Y-substituted wurtzite Al0.67Sc0.33N (8.33% cation-site substitution), (0001) film with εxx = εyy = -3% in the film plane, one Al28Sc16Y4N48 SQS supercell, all dipoles reversed together via the layered hexagonal structure | HSE06 on r2SCAN+rVV10 geometries | calculated band-gap energy (at the transition state): 2.09 eV
perovskite CaTiO3 with 6 La for Ca and 6 Al for Ti in 8 formula units, one quasi-random cell, stress-free, space group Amm2 | DD-PBE0 on r2SCAN+rVV10 geometries (remark: not checked against measurements) | calculated band-gap energy: 4.66 eV
antiparallel-stacked SnS2 bilayer in the AbC AcB configuration, layers pressed together at 4 GPa, registry given from bottom to top, anions as capital letters | DFT-LDA (remark: not checked against measurements) | calculated band-gap energy: 1.10 eV
Si-alloyed polar Pca2₁ Hf0.5Zr0.5O2 with Si on 6.25% of cation sites, 0 GPa, Hf15Zr15Si2O64 quasirandom supercell, single configuration | HSE06 on r2SCAN+rVV10 geometries (remark: not checked against measurements) | calculated band-gap energy (counting any defect levels): 5.63 eV